Calculations on Sn2In3RhSr3 (P31m) with r2SCAN+SOC (remark: doubtful: the average over energy may be far from the value at the Fermi level itself, and can even change the other way) yield a density of states within about 0.4 eV of the Fermi level of 0.502 states/eV per atom.
Calculations on Nb2Cr3Co (R-3m) with HSE06 yield a density of states within about 0.4 eV of the Fermi level of 0.816 states/eV per atom.
With SOGGA, we obtain for neutral oxygen at an interstitial site in Cu3Ag4 (I4mm) (35-atom host supercell) a density of states within about 0.4 eV of the Fermi level of 0.267 states/eV per atom.
With N12, we obtain for NbAgIn2 (P4/mmm) a density of states within about 0.4 eV of the Fermi level of 0.413 states/eV per atom.
With optPBE-vdW, we obtain for GaAu2La2 (P4/mbm) a density of states within about 0.4 eV of the Fermi level of 0.746 states/eV per atom.
With r2SCAN, we obtain for substitutional mercury on the gold site (next to 2 In, 4 Mg and 3 Y) in InAu3Y3Mg2 (Cm) (sublattice concentration 1/9) a density of states within about 0.4 eV of the Fermi level of 0.591 states/eV per atom.
With PBEsol, we obtain for a neutral vacancy on the silicon sublattice (10-fold site) in Ni2TaTiSi2 (Amm2) (24-atom host supercell) a density of states within about 0.4 eV of the Fermi level of 0.668 states/eV per atom.
With optB88-vdW, we obtain for substitutional tin on the tantalum site in L12 Co3Ta (sublattice concentration 1/8) a density of states within about 0.4 eV of the Fermi level of 1.064 states/eV per atom.
With r2SCAN+D3(BJ)-ATM, we obtain for CuAgO2 (P6_3/mmc) a density of states within about 0.4 eV of the Fermi level of 0.208 states/eV per atom, a spin polarisation near the Fermi level of 43.32 % and a largest spin moment on one atom of 0.979 μB.
With r2SCAN, we obtain for a neutral vacancy on the palladium sublattice (next to 4 Ag and 8 Pd) in AgAuPd6 (P4/mmm) (32-atom host supercell) a density of states within about 0.4 eV of the Fermi level of 1.111 states/eV per atom.
With AM05, we obtain for substitutional boron on the oxygen site in anti-ThCr2Si2-type BiLa2O2 (25% B doping) a density of states within about 0.4 eV of the Fermi level of 0.323 states/eV per atom.
Calculations on substitutional bismuth on the iridium site in Al3Ir (P6_3/mmc) (5.56% Bi doping) with PBEsol yield a density of states within about 0.4 eV of the Fermi level of 0.247 states/eV per atom.
Calculations on Au2Sr2Sb (P4/mbm) with HSEsol+SOC yield a density of states within about 0.4 eV of the Fermi level of 0.348 states/eV per atom.
With PBEsol, we obtain for Zn2Mg7Ca3 (R-3m) a density of states within about 0.4 eV of the Fermi level of 0.603 states/eV per atom.
Calculations on Nb6C3N (R3) with HSE06 yield a density of states within about 0.4 eV of the Fermi level of 0.370 states/eV per atom.
With TPSS, we obtain for Ag2CoY8 (C2/m) a density of states within about 0.4 eV of the Fermi level of 0.995 states/eV per atom.
Calculations on Pd3Co (C2/m) with LDA yield a density of states within about 0.4 eV of the Fermi level of 1.268 states/eV per atom, a spin polarisation near the Fermi level of -36.96 % and a largest spin moment on one atom of 1.970 μB. When Pd3Co (phase not stated) is measured, the ordered moment is 2 μB (for Co, neutron diffraction).
With GAM, we obtain for GaAlCu3Y2 (Cm) a density of states within about 0.4 eV of the Fermi level of 0.590 states/eV per atom and an energy of mixing from Y2Cu3Ga2 and Y2Cu3Al2 in the C2/m structure of 1.720 meV/atom.
Calculations on a neutral vacancy on the copper sublattice (site 1 of 3) in Cu3RhMg4 (P4/mmm) (32-atom host supercell) with HISS yield a density of states within about 0.4 eV of the Fermi level of 0.318 states/eV per atom.
With r2SCAN+rVV10, we obtain for Rh5GaS8 (F222) a density of states within about 0.4 eV of the Fermi level of 0.312 states/eV per atom.
With r2SCAN, we obtain for ordered Ti0.5Zr1.5Pd (P4mm) a density of states within about 0.4 eV of the Fermi level of 0.731 states/eV per atom.
With r2SCAN, we obtain for SnMnNa2O4 (P2/m) a density of states within about 0.4 eV of the Fermi level of 0.076 states/eV per atom, a spin polarisation near the Fermi level of 95.80 % and a largest spin moment on one atom of 4.385 μB.
With LDA, we obtain for substitutional tellurium on the sulfur site (site 2 of 4) in NbSn2VS8 (P2/m) (sublattice concentration 1/16) a density of states within about 0.4 eV of the Fermi level of 0.375 states/eV per atom, a spin polarisation near the Fermi level of 43.06 %, a net spin moment of the cell of 3.516 μB and a largest spin moment on one atom of 1.341 μB.
With PBEsol, we obtain for SnNiSrSi (Pm) a density of states within about 0.4 eV of the Fermi level of 0.476 states/eV per atom and an energy of mixing from SrNiSi2 and SrNiSn2 in the Cmcm structure of 54.40 meV/atom.
With PBEsol, we obtain for a neutral titanium-on-cobalt antisite (next to 10 Co and 2 Ti) in Co8Ti (I4/mmm) (27-atom host supercell) a density of states within about 0.4 eV of the Fermi level of 1.117 states/eV per atom, a spin polarisation near the Fermi level of -47.06 %, a net spin moment of the cell of 27.21 μB and a largest spin moment on one atom of 1.478 μB.
With r2SCAN, we obtain for Cu4PdMn (F-43m) a density of states within about 0.4 eV of the Fermi level of 0.406 states/eV per atom, a spin polarisation near the Fermi level of -14.29 % and a largest spin moment on one atom of 4.342 μB.
With r2SCAN+SOC, we obtain for IrBa2O4 (I4/mmm) a density of states within about 0.4 eV of the Fermi level of 0.378 states/eV per atom.
With HSE06, we obtain for Pt3MnLa2As4 (P-4m2) (remark: not the ground state) a density of states within about 0.4 eV of the Fermi level of 0.232 states/eV per atom, a spin polarisation near the Fermi level of 5.71 % and a largest spin moment on one atom of 4.288 μB.
Calculations on neutral carbon at an interstitial site in Al4PdY5 (P4/mmm) (40-atom host supercell) with HISS yield a density of states within about 0.4 eV of the Fermi level of 0.344 states/eV per atom.
With MS-PBEl, we obtain for NiPt5Fe4 (P4/mmm) a density of states within about 0.4 eV of the Fermi level of 0.757 states/eV per atom, a spin polarisation near the Fermi level of -50.83 % and a largest spin moment on one atom of 3.175 μB.
With r2SCAN, we obtain for InCo2FeN (P4/mmm) a density of states within about 0.4 eV of the Fermi level of 0.457 states/eV per atom, a spin polarisation near the Fermi level of -56.26 % and a largest spin moment on one atom of 2.275 μB.
With LDA, we obtain for Cl substituting for Se (site 1 of 5) in Hf2Pt3Se5Te5 (Cm) (1 in 10) a density of states within about 0.4 eV of the Fermi level of 0.274 states/eV per atom.